Computed values

1. amorphous HfO2 surface bearing 6.7 OH groups per nm², reaction O-H* + GaCl3 → O-GaCl2* + HCl, surface cell area 1.19 nm², p = 10 Pa: transition-state theory on ωB97M-V//r2SCAN+rVV10 (remark: r2SCAN+rVV10 missed its lab check on sticking probabilities; a lower path may exist; an upper limit; one patch of a glass that a learned potential made; the products lie above the transition state; the saddle covers only an earlier part of the step; with estimated vibrations) log10 of the reaction probability per collision (250 °C) 0.0
2. clean (100) surface of TiN, reaction Ru(EtCp)(NC4H4) → C11H12NRu* + H* (by C-H scission, on the surface's metal atoms; Ru(EtCp)(NC4H4) = (ethylcyclopentadienyl)(pyrrolyl)ruthenium) at a full inhibitor layer of acetylacetone (enol) (bound by Hacac → C5H7O2* + ½ H2; 3.4 per nm²), surface cell area 1.78 nm², p = 10 Pa: transition-state theory on rev-vdW-DF2//r2SCAN+rVV10 (remark: not checked against measurements; from a constrained structure, not a true saddle; with estimated vibrations) log10 of the reaction probability per collision (250 °C) -48.0
3. clean (110) surface of NiAl, reaction [C4H9S]* + MoCl5 → Cl* + [C4H9S]MoCl4 at a full inhibitor layer of butanethiol (bound by BuSH → C4H9S* + ½ H2; 6.5 per nm²), surface cell area 0.92 nm², p = 10 Pa: transition-state theory on optB88-vdW//r2SCAN+rVV10 (remark: not checked against measurements; an inhibitor lifts off the surface, over an unknown barrier; from a constrained structure, not a true saddle; includes a rearrangement of the surface; the top is only an upper limit; the top may be a constrained point on the way into the layer; with estimated vibrations) log10 of the reaction probability per collision (400 °C) -12.8
4. bare W(110), reaction Mo(MeCp)(CO)2(NO) → O* + C8H7MoNO2* (Mo(MeCp)(CO)2(NO) = dicarbonyl(methylcyclopentadienyl)(nitrosyl)molybdenum) at a full inhibitor layer of aniline (bound by aniline → C6H6N* + ½ H2; 2.7 per nm²), less one molecule per cell,, 1.48 nm² cell, gas at 10 Pa: transition-state theory on optB88-vdW//r2SCAN+rVV10 (remark: not checked against measurements; an upper limit; with estimated vibrations) log10 of the reaction probability per collision (250 °C) 0.0
5. Si0.5Ge0.5(100), with OH on each dimer's Si and H on its Ge, on alternate sides of the row, reaction MoF6 → MoF6* (in which the surface's Si-Ge bond parts), 1.22 nm² cell, gas at 10 Pa: transition-state theory on HSE06-D3(BJ)//r2SCAN+rVV10 (remark: r2SCAN+rVV10 missed its lab check on sticking probabilities; a spin crossing wasn't calculated; its electronic state is in doubt; one random arrangement of the alloy; the path was followed in a higher electronic state; with estimated vibrations) log10 of the reaction probability per collision (250 °C) 0.0
6. amorphous InGaZnO4 with 6.9 OH per nm², reaction O-H* + MoOCl4 → O-MoOCl3* + HCl, 1.16 nm² cell, gas at 10 Pa: transition-state theory on ωB97M-V//r2SCAN+rVV10 (remark: r2SCAN+rVV10 missed its lab check on sticking probabilities; a higher saddle may lie on the way; an unconfirmed saddle; from a constrained structure, not a true saddle; one patch of a glass that a learned potential made; the slab has a lower form; with estimated vibrations) log10 of the reaction probability per collision (250 °C) 0.0
7. Si(100)-(2×1), with one Cl on each dimer atom, reaction RuO4 → RuO3* + O* (opening one of the surface's Si-Si bonds, with one of its O inserted into a bond of the surface), 1.18 nm² cell, gas at 10 Pa: transition-state theory on optB88-vdW//r2SCAN+rVV10 (remark: r2SCAN+rVV10 missed its lab check on sticking probabilities; a higher saddle may lie on the way; a lower, reacted state exists; a structure isn't fully relaxed) log10 of the reaction probability per collision (250 °C) 0.0
8. methylated a-SiO2 (SiOCH model) with 2.8 Si-CH3 and 1.4 OH per nm², reaction [C2H3O2]* + Ru(PhEt)(Et-chd) → [C2H3O2]Ru(PhEt)* + Et-chd (Ru(PhEt)(Et-chd) = (1-ethyl-1,4-cyclohexadiene)(ethylbenzene)ruthenium) at a full inhibitor layer of acetic acid (bound by AcOH + OH* → C2H3O2* + H2O; 0.7 per nm²), surface cell area 1.45 nm², p = 10 Pa: transition-state theory on ωB97M-V//r2SCAN+rVV10 (remark: not checked against measurements; no saddle was found; one patch of a glass that a learned potential made; the products lie above the transition state; the slab may have a lower form; with estimated vibrations) log10 of the reaction probability per collision (250 °C) -24.7
9. amorphous Al2O3 surface bearing 7.2 OH groups per nm², reaction [C2H5O]* + Mo(NtBu)2(NMe2)2 → NMe2* + [C2H5O]Mo(NtBu)2(NMe2) (Mo(NtBu)2(NMe2)2 = bis(tert-butylimido)bis(dimethylamido)molybdenum) at a full inhibitor layer of ethanol (bound by EtOH + OH* → C2H5O* + H2O; 5.4 per nm²), less one molecule per cell,, surface cell area 1.11 nm², p = 10 Pa: transition-state theory on r2SCAN+rVV10 (remark: not checked against measurements; from a constrained structure, not a true saddle; one patch of a glass that a learned potential made; the constraint may raise the top; the slab has a lower form; with estimated vibrations) log10 of the reaction probability per collision (250 °C) -18.3
10. amorphous MoO3 with 4.1 OH per nm² (a model of molybdenum's native oxide), carrying the product of Ru(chd)(CO)3 → Ru(chd)(CO)2* + CO, reaction Ru(chd)(CO)2* + H2 → Ru(chd)(CO)2(H2) (which leaves the surface), surface cell area 1.46 nm², p = 10 Pa: transition-state theory on optB88-vdW//r2SCAN+rVV10 (remark: not checked against measurements; a spin crossing wasn't calculated; no saddle was found; one patch of a glass that a learned potential made; the barrier from the intact adsorbed state is unknown; the precursor's own reaction is doubtful) log10 of the reaction probability per collision (250 °C) -11.9
11. OH-terminated hexagonal La2O3(0001) at a coverage of 10.0 OH nm⁻², reaction [C4H9S]* + Ru(EtCp)2 → EtCp* + [C4H9S]Ru(EtCp) (Ru(EtCp)2 = bis(ethylcyclopentadienyl)ruthenium) at a full inhibitor layer of butanethiol (bound by BuSH + OH* → C4H9S* + H2O; 5.8 per nm²), surface cell area 1.20 nm², p = 10 Pa: transition-state theory on r2SCAN+rVV10 (remark: not checked against measurements; from a constrained structure, not a true saddle; the slab has a lower form; the surface has many forms, and lower ones may exist; with estimated vibrations) log10 of the reaction probability per collision (250 °C) -102.3
12. bare W-terminated (0001) WC, reaction MoF6 → MoF4* + F* + F* (in which further bonds part too), surface cell area 0.88 nm², p = 10 Pa: transition-state theory on optB88-vdW//r2SCAN+rVV10 (remark: r2SCAN+rVV10 missed its lab check on sticking probabilities; a higher saddle may lie on the way; an upper limit; no saddle was found; other bonds change too) log10 of the reaction probability per collision (250 °C) 0.0